Q: What does r2SCAN meta-GGA give for an O atom (neighbours Zn at 2.01 Å (which has 4 O), Zn at 2.10 Å (4 O), In at 2.13 Å (4 O), In at 2.28 Å (6 O); 2.85 Å from the defect) at an O vacancy (charge 0; the missing O was bonded to 1 In, 1 Ga and 2 Zn; nearest metals Ga at 1.6 Å, Zn at 1.8 Å, In at 2.2 Å, Zn at 2.6 Å and Ga at 3.5 Å) in InGaZnO$_{4}$ in a low-density amorphous state at 5.53 g/cm³ (remark: not checked against measurements; a learned potential made the glass; with the core hole its sign may differ)?
A: The initial-state O 1s binding-energy shift (relative to its element's mean in the defect-free film) is 0.66 eV and the initial-state O 1s binding-energy shift (relative to the same atom without the defect) is 0.29 eV.